First-principles data

HSE06 run on HfZr3Pd4Ge4 [Pm] (remark: doubtful: it includes the strain energy of another functional's geometry) finished: energy of mixing from ZrPdGe and HfPdGe in the Pnma structure = -1.365 meV/atom